Simulation summary

With PBE0-D3(BJ)//ωB97X-D3(BJ), we obtain for the gas-phase dissociative electron attachment e⁻ + Sb(vinyl)2 → Sb(vinyl) + C2H3⁻ (remark: not checked against measurements) a thermochemical threshold energy at 0 K of 2.18 eV.

Calculations on the gas-phase dissociative electron attachment e⁻ + MgCp → Mg + Cp⁻ with r²SCAN-D4//ωB97X-D3(BJ) (remark: not checked against measurements) yield a thermochemical threshold energy at 0 K of 0.44 eV.

Calculations on the gas-phase dissociative ionization e⁻ + W(vinyl)F5 → WF5⁺ + C2H3 + 2 e⁻ with B2GP-PLYP-D3(BJ)//ωB97X-D3(BJ) (remark: not checked against measurements) yield a thermochemical threshold energy at 0 K of 11.50 eV.

Calculations on the gas-phase dissociative electron attachment e⁻ + MoCl2(OEt) → MoCl(OEt) + Cl⁻ with r²SCAN-D4//ωB97X-D3(BJ) (remark: not checked against measurements) yield a thermochemical threshold energy at 0 K of 0.72 eV.

With PBE0-D3(BJ)//ωB97X-D3(BJ), we obtain for the gas-phase dissociative electron attachment e⁻ + Ni(dmamp)2 → Ni(dmamp)⁻ + dmamp (dmamp: 1-dimethylamino-2-methyl-2-propoxo) (remark: not checked against measurements; the double hybrid and the other functionals disagree; a ground state's spin is unsure) a thermochemical threshold energy at 0 K of 3.88 eV.

Calculations on the electron-induced dipolar dissociation of gaseous Ga(NH<sub>2</sub>)<sub>3</sub> into Ga(NH<sub>2</sub>)<sub>2</sub>⁺ and NH<sub>2</sub>⁻ with CCSD(T)//ωB97X-D3(BJ) (remark: not checked against measurements) yield a thermochemical threshold energy at 0 K of 9.81 eV.

Calculations on the gas-phase dissociative ionization e⁻ + Ta(O)Me → TaO⁺ + CH3 + 2 e⁻ with PBE0-D3(BJ)//ωB97X-D3(BJ) (remark: not checked against measurements) yield a thermochemical threshold energy at 0 K of 10.56 eV.

With r²SCAN-D4//ωB97X-D3(BJ), we obtain for electron-impact cracking of AlH<sub>3</sub>(NH<sub>3</sub>) gas to AlH<sub>3</sub>⁺ + NH<sub>3</sub> + 2e⁻ (remark: not checked against measurements) a thermochemical threshold energy at 0 K of 11.36 eV.

Calculations on the electron-induced loss of a singly charged chlorine cation from gas-phase HfCl<sub>3</sub> leaving neutral HfCl<sub>2</sub> and 2 free electrons with PBE0-D3(BJ)//ωB97X-D3(BJ) (remark: not checked against measurements) yield a thermochemical threshold energy at 0 K of 18.21 eV.

Calculations on the gas-phase dissociative electron attachment e⁻ + TaEtCl2 → TaEtCl + Cl⁻ with PBE0-D3(BJ)//ωB97X-D3(BJ) (remark: not checked against measurements; a ground state's spin is unsure) yield a thermochemical threshold energy at 0 K of 1.32 eV.

With r²SCAN-D4//ωB97X-D3(BJ), we obtain for the electron-induced heterolytic cleavage HfClBr<sub>3</sub> → HfBr<sub>3</sub>⁺ + Cl⁻ in the gas phase (remark: not checked against measurements) a thermochemical threshold energy at 0 K of 9.24 eV.

With r²SCAN-D4//ωB97X-D3(BJ), we obtain for MoClBr<sub>2</sub>⁻ formation by electron attachment to gas-phase MoClBr<sub>3</sub> with loss of a neutral bromine atom (remark: not checked against measurements) a thermochemical threshold energy at 0 K of 0.66 eV.

With r²SCAN-D4//ωB97X-D3(BJ), we obtain for the gas-phase ion-pair formation e⁻ + Se(SMe)2 → Se(SMe)⁺ + SMe⁻ + e⁻ (remark: not checked against measurements) a thermochemical threshold energy at 0 K of 8.84 eV.

With PBE0-D3(BJ)//ωB97X-D3(BJ), we obtain for the gas-phase dissociative electron attachment e⁻ + TiCl3(OSiMe3) → TiCl3 + OSiMe3⁻ (remark: not checked against measurements) a thermochemical threshold energy at 0 K of 1.95 eV.

With PBE0-D3(BJ)//ωB97X-D3(BJ), we obtain for dissociative ionization of gaseous CdS by electron impact to give Cd + S⁺ + 2 e⁻ (remark: not checked against measurements) a thermochemical threshold energy at 0 K of 11.47 eV.

Calculations on the electron-induced dipolar dissociation of gaseous GaF<sub>2</sub>(OH) into GaF<sub>2</sub>⁺ and OH⁻ with r²SCAN-D4//ωB97X-D3(BJ) (remark: not checked against measurements) yield a thermochemical threshold energy at 0 K of 11.83 eV.

Calculations on the gas-phase dissociative ionization e⁻ + SiMe(NEt2) → Si(NEt2) + CH3⁺ + 2 e⁻ with r²SCAN-D4//ωB97X-D3(BJ) (remark: not checked against measurements) yield a thermochemical threshold energy at 0 K of 12.96 eV.

With r²SCAN-D4//ωB97X-D3(BJ), we obtain for the gas-phase dissociative electron attachment e⁻ + 1-C4F8 → CF3CFCFCF2⁻ + F (parent molecule: octafluoro-1-butene) (remark: not checked against measurements) a thermochemical threshold energy at 0 K of 2.38 eV.

With r²SCAN-D4//ωB97X-D3(BJ), we obtain for the electron-induced heterolytic cleavage FeCl<sub>2</sub>(CO)<sub>3</sub> → FeCl(CO)<sub>3</sub>⁺ + Cl⁻ in the gas phase (remark: not checked against measurements; a ground state's spin is unsure) a thermochemical threshold energy at 0 K of 6.93 eV.

Calculations on the gas-phase dissociative electron attachment e⁻ + RuMeF3 → RuMeF2⁻ + F with ωB97M-V//ωB97X-D3(BJ) (remark: not checked against measurements; a ground state's spin is unsure) yield a thermochemical threshold energy at 0 K of 1.30 eV.

Calculations on the gas-phase dissociative ionization e⁻ + Hf(NMe2)2(OiPr) → Hf(NMe2)2⁺ + OiPr + 2 e⁻ with ωB97M-V//ωB97X-D3(BJ) (remark: not checked against measurements) yield a thermochemical threshold energy at 0 K of 10.82 eV.

Calculations on the gas-phase dissociative ionization e⁻ + NiF(acac) → Ni(acac)⁺ + F + 2 e⁻ (acac: acetylacetonato) with r²SCAN-D4//ωB97X-D3(BJ) (remark: not checked against measurements) yield a thermochemical threshold energy at 0 K of 11.89 eV.

Calculations on electron-impact cracking of SiH(NH<sub>2</sub>)<sub>3</sub> gas to SiH(NH<sub>2</sub>)<sub>2</sub>⁺ + NH<sub>2</sub> + 2e⁻ with r²SCAN-D4//ωB97X-D3(BJ) (remark: not checked against measurements) yield a thermochemical threshold energy at 0 K of 10.39 eV.

With r²SCAN-D4//ωB97X-D3(BJ), we obtain for the gas-phase dissociative ionization e⁻ + AlMe(PH3) → AlMe⁺ + PH3 + 2 e⁻ (remark: not checked against measurements) a thermochemical threshold energy at 0 K of 7.70 eV.